r2SCAN gives PdAgZn2 [P2/m] a ⟨V_Bader⟩(Pd) of 17.2 Å³, a ⟨V_Bader⟩(Ag) of 17.4 Å³ and a ⟨V_Bader⟩(Zn) of 12.2 Å³.

r2SCAN gives ZrTi6Sb6 [P6/mmm] a ⟨V_Bader⟩(Zr) of 17.0 Å³, a ⟨V_Bader⟩(Ti) of 12.2 Å³ and a ⟨V_Bader⟩(Sb) of 28.3 Å³.

r2SCAN gives Ac2O3 [P-3m1] a ⟨V_Bader⟩(Ac) of 22.2 Å³ and a ⟨V_Bader⟩(O) of 15.8 Å³.

r2SCAN predicts that Pt3Sn [P63/mmc] has a ⟨V_Bader⟩(Pt) of 17.2 Å³ and a ⟨V_Bader⟩(Sn) of 13.6 Å³.